Computed values

We ran a calculation of effective masses (r²SCAN on HSE06's structure, without spin-orbit coupling) on LaGaO3 (Pm-3m) and found that its hole effective mass in the lightest direction is 1.55 m_0, its maximum eigenvalue of the hole effective-mass tensor is 1.55 m_0, its separation ΔE between the top valence band and the next lower band at the hole band edge is 0.00 eV, its smallest splitting between the lowest and next conduction bands near the conduction band minimum is 0.00 eV and its smallest energy separation to the next band among states near the valence band maximum is 0.00 eV. When Yb2PdAg2Zn4 (P1) is calculated with DFT (r2SCAN), the density ρ is 9.64 g/cm^3, the decomposition energy ΔE_d (compound minus competing phases) is 20 meV/atom, the cohesive energy E_c is 2.59 eV per atom and the total DOS at the Fermi energy is 0.71 per eV per atom. We ran Boltzmann equation in r²SCAN on CsGaOBr2 (Pbcm, #57) (temperature: 300) and found that its average lattice thermal conductivity at room temperature (r2SCAN) is 0.74 W/(m·K), its lattice contribution to the thermal conductivity along the least conducting axis at room temperature, calculated by solving the BTE with the r²SCAN functional is 0.39 W/(m·K), its highest-to-lowest directional ratio of lattice thermal conductivity κ_l at room temperature obtained by solving the BTE with r2SCAN force constants is 3.53, its average frequency-normalised phonon linewidth at room temperature (Boltzmann transport, r2SCAN) is 3.6 % and its r2SCAN BTE coherent share of κ_lat at room temperature is 15 %. We ran phonons at Γ and the response to a field (r²SCAN) on KSbS2 (C2/c, #15) (temperature: 300, bands: hse06, carriers: holes, doping: 19) and found that its static relative permittivity supplied to AMSET is 16.1 and its effective polar optical phonon energy ħω_po is 27 meV. We ran hybrid DFT (HSE06) on Li2SnF6 (P-31m, #162) and found that its calculated E_g (direct) is 7.90 eV. We ran r²SCAN+rVV10 on Ga2GeSe2 (P3m1, #156) and found that its atomic volume is 24.3 Å^3/atom. We ran Boltzmann equation in PET-MAD, on a structure that the potential relaxed and DFT didn't on Hg2CdTe2I2 (I212121, #24) (temperature: 300) and found that its average phonon thermal conductivity at room temperature from Boltzmann transport with an ML potential is 0.22 W/(m·K), its phonon thermal conductivity in the direction of highest conductivity at room temperature from Boltzmann transport calculations with an ML potential is 0.26 W/(m·K), its min. principal κ_L (300 K, BTE, MLIP) is 0.18 W/(m·K), its max/min LTC anisotropy at room temperature (MLIP-BTE) is 1.45, its direction-averaged LTC in the isotopically pure limit at room temperature (MLP-based phonon BTE) is 0.22 W/(m·K) and its avg. phonon linewidth/frequency (300 K, BTE, ML potential) is 6.8 %. We ran r²SCAN+rVV10 on ScF2 (P-3m1, #164) and found that its plasmonic FOM (−Re ε/Im ε) at 633 nm is 4.25 and its reflectance at 633 nm is 61 %.